DFT results

* Co₈Si in I4/mmm: DFT (r2SCAN) ρ_calc 8.49 g cm⁻³, energy above the lowest-energy combination of other phases 58 meV/atom, cohesive energy per atom 4.77 eV per atom, DOS(EF) 0.64 per eV per atom
* ordered Ge₀.₃₇₅Si₀.₆₂₅ (110) in Pmma: r2SCAN+rVV10 surface formation energy 1.5 J m⁻²
* VGaGe (110) in Fdd2, slab: large: the study of adsorption in BEEF-vdW (on RPBE's structures) BEEF-vdW error estimate for E_ads(H) 0.05 eV, BEEF-vdW error estimate for E_ads(N) 0.23 eV, σ_BEEF-vdW(ΔE_ads(H) − ΔE_ads(N)) 0.22 eV
* Ni6PdSi in P4/mmm, (001) surface: DFT (r2SCAN) surface formation energy 2.1 J m⁻²
* K₁₆Cd₈Te₁₅ in P1: r2SCAN+rVV10 E_form -1.0 eV per atom
* Ba4GeSe2 in I-42d: DFT (r2SCAN) V/N 36 Å³ per atom
* Rh₃SnBi in P6̄m2: r2SCAN+rVV10 calculated band gap 0.0 eV
* CaHgF₄ in P4/mmm: DD-RSH-CAM with spin-orbit coupling calculated band gap 7.3 eV
* gamma-LiAlO₂: DFT (r2SCAN) ρ_calc 2.63 g cm⁻³, energy above the lowest-energy combination of other phases 11 meV/atom, cohesive energy per atom 5.67 eV per atom; vs measured: density 2.55 g/cm³ (γ)
* Li3Sb(OH)6Cl2 in P63mc: r2SCAN+rVV10 V/N 10 Å³ per atom
* Ta₃MoNi₂ in Fmm2: DFT (r2SCAN) √⟨v_F²⟩ 2.94 10⁵ m/s, ωp,a 3.69 eV, plasma frequency ωp along b 3.06 eV, ħω_p,c 3.24 eV
* K₂PbSnBr₂Cl₄ in P2₁/c: r2SCAN+rVV10 calculated band gap 2.4 eV
* KH₂S₃ in P1: HISS calculated HISS band gap 3.86 eV, calculated HISS minimum direct gap minus fundamental gap 0.07 eV
* ReAlGe (103) in I4mm: DFT (r2SCAN) (remark: may be polar) surface formation energy 2.3 J m⁻²
* ZrIr in P2₁/m: DFT (r2SCAN) net spin moment 0.0 μB/atom
* Co₃Pt₅ in Cmmm, neutral V_Pt: DFT (r2SCAN) change in total cell magnetization due to one vacancy -0.69 μ_B